DFT results

- third transition state for cleavage of the Al–N bond in the AlN cluster model AlF2(H2O)-NHAl(OH)2(H2O) by HF2⁻ in aqueous solution, 3 further explicit waters, etchant at 1 mol/L, a path on which the metal first binds the new group; at this point: Al-N breaks: ωB97M-V/SMD//B3LYP-D4 WBI of the Al–N bond to the leaving group 0.10, IAO atomic charge at the Al centre 1.55 e, net atomic charge of the leaving N from IAO population analysis -1.06 e
- β-Ga2O3 in C2/m, C on O's site next to Cl on O's site, charge 0, spin 1/2, on the O site with 3 Ga at a mean 1.91 Å and the O site with 4 Ga at a mean 2.01 Å, about Cs symmetry, nucleus: C with 4 Ga at 1.91 to 2.19 Å, part of the defect and with the most spin: DFT-HSE06 (remark: this charge is never the stable one) A_iso(¹³C) 44.1 MHz, dipolar ¹³C hyperfine coupling constant T (A∥ = a_iso + 2T) 58.7 MHz, spin density integrated over the atom's Voronoi cell 0.668 electrons, s-orbital spin population in the atom's PAW sphere 0.018 electrons, atomic p spin population ρp (PAW sphere) 0.334 electrons
- α-Ga2O3 (R-3c) with Ce on 3.12% of the Ga sites (1.3×10²¹ cm⁻³), periodic array of neutral dopants, at the undoped r2SCAN lattice, no spin-orbit coupling: TASK on r2SCAN geometries (remark: not checked against measurements; dopant states pin the Fermi level, so the carrier count is an estimate) CB velocity ratio (doped/undoped, corrected for zone folding, at the EF expected for 1 e⁻ per dopant) 0.88, spectral weight of the unfolded conduction band at the level corresponding to one electron per dopant 76 %, site-projected CB weight on Ce (at the filling level for 1 electron/dopant) 13 %, projected weight of the undoped conduction band on the atom to be replaced, at the level one electron per dopant would reach 1.7 %
- a-GaZnO (Ga:Zn = 5:1), Ga atom (with a share of the trapped electrons; neighbours O at 1.80, 1.90 and 1.96 Å; nearest metal Ga at 2.35 Å; 1.77 Å from the defect) at an O vacancy holding one H (charge -1; as H on metal; the missing O was bonded to 3 Ga; nearest metals Ga at 1.8 Å, Ga at 1.8 Å, Ga at 1.9 Å, Zn at 3.6 Å and Ga at 3.6 Å): DFT-r2SCAN (remark: not checked against measurements; a learned potential made the glass; metals trap two of the electrons; without the cell's charged background, about 0.2 eV higher per unit of positive charge; with the core hole its sign may differ) initial-state Ga 1s core-level binding energy shift relative to the Ga average in the defect-free film -0.52 eV, initial-state Ga 1s core-level binding energy shift relative to the same atom in the defect-free structure -0.34 eV
- a-Si3N4 with 4.3 NH2/nm² and 4.3 NH/nm², etch step (*N)2(*NH)Si(NH2) + HF(g) + H2O(g) → (*N)(*NH)SiF(NH2) + *NH + H2O(g) (HF breaking the Si-N back bond (to *N), with H2O as the proton's relay), Si site, reactant r(Si-N) = 1.71, 1.71, 1.81, 1.85 Å, rupture of the 1.81 Å bond, A_cell = 1.16 nm²: r2SCAN+rVV10 (remark: one patch of a glass that a learned potential made; one site of one small amorphous model; the surface is metastable, as it has a lower form) calculated electronic gap of the starting thin slab model, counting surface states 3.74 eV
- amorphous In-Ga-Zn-O (In:Ga:Zn = 1:3:2), In atom (bonded to 5 O and 1 H; to 5 O without the defect; 2.29 Å from the defect) at interstitial H (charge -1; as H on metal; nearest metals In at 1.8 Å, In at 2.3 Å, Ga at 2.4 Å, Ga at 2.7 Å and Ga at 3.1 Å): DFT-r2SCAN (remark: such values missed their lab check, which had only other elements; a learned potential made the glass; usually not the lowest form at this charge; includes a lasting rearrangement of the glass) ¹¹⁵In quadrupole coupling C_Q (eQV_zz/h) 218 MHz, η (EFG) 0.81
- clean (100)-oriented MgO surface, F atom (bonded to Mo, and to Mg of the surface; one of 4 alike) of intact adsorbed MoF6, areal coverage of 0.71 per square nanometer: r2SCAN+rVV10 (remark: a bond of the surface opens) length of the F–Mo bond 1.94 Å, F(adsorbate)-Mg(surface) bond distance 2.04 Å, vertical position with respect to the top non-H surface atom prior to adsorption 2.1 Å
- a-InGaO (In:Ga = 2:1), O atom (bonded to 2 In and 2 Ga; 2.22 Å from the defect) at an O vacancy holding two H (charge +2; as one H on metal and a hydroxyl; the missing O was bonded to 1 In and 2 Ga; nearest metals Ga at 1.8 Å, Ga at 2.0 Å, In at 2.6 Å, In at 3.3 Å and In at 3.3 Å): LAK on r2SCAN geometries (remark: such values missed their lab check; a learned potential made the glass; includes a lasting rearrangement of the glass) nuclear quadrupole coupling constant C_Q of ¹⁷O 1.43 MHz